- orthorhombic InAg₅Ba₆ (Immm): DFT-r2SCAN real relative permittivity (n² − k²) at 633 nm 1.2, imaginary part of the dielectric function at 633 nm 5.2
- monoclinic TiBaO₃ (C2/c): DFT-r2SCAN mean Bader effective charge QB of Ba 1.62 e, mean Bader effective charge QB of Ti 2.20 e, mean Bader effective charge QB of O -1.27 e
- MnCo2AlC (P4/mmm): DFT-r2SCAN magnetization M 0.00 Bohr magnetons per atom
- Ti3MoGa4 (Pmn21): DFT-r2SCAN CIELAB lightness 77, redness (a*) 1, b* value 2, chroma (C*ab) 2
- monoclinic IrLa₄TeS₂ (P2/m): r2SCAN+rVV10 tellurium 5s occupation number per atom 1.5, occupied Te 5s band center relative to the Fermi level -11.92 eV, tellurium 5p occupation number per atom 4.3, occupied Te 5p band center relative to the Fermi level -3.66 eV, sulfur 3p occupation number per atom 4.6, occupied S 3p band center relative to the Fermi level -4.24 eV
- cubic Sn₃RuNd (Pm-3n): DFT-r2SCAN second-order elastic constant C11 150 GPa, second-order elastic constant C12 71.5 GPa, second-order elastic constant C44 40.0 GPa
- tetragonal Ga₄Ir₃RhLa₂ (P-4m2): DFT-r2SCAN (remark: metallic, and in good metals electrons carry most of the heat) B/G 3.65, longitudinal speed of sound 4.20 km/s, transverse sound velocity 1.88 km/s, Debye sound velocity vD 2.12 km/s, θD 237 K, minimal lattice thermal conductivity (k_min) 0.62 W/(m·K)
- monoclinic Pd₃NiTi₂ZrAs₄ (Pm): DFT-r2SCAN abs(CQ) for Ni 9.02 MHz, position of the highest-frequency peak in the nickel NQR spectrum 4.77 MHz
- monoclinic In₃Ti₇ (C2/m): DFT-r2SCAN density of states at the Fermi level 0.62 per eV per atom
- C15H16N2O3 (P-1): r2SCAN+rVV10 conduction-band effective mass 5.60 m_e
- tetragonal MnZrAs₂O₈ (I-4m2): r2SCAN+U arsenic 4p occupation number per atom 1.2, occupied As 4p band center relative to the valence band maximum -5.92 eV, oxygen 2p occupation number per atom 5.0, occupied O 2p band center relative to the valence band maximum -3.60 eV
- rhombohedral Mg₂BaLi₂Si₂ (R-3m): DFT-r2SCAN CIELAB lightness 71, redness (a*) 2, b* value 1, chroma (C*ab) 2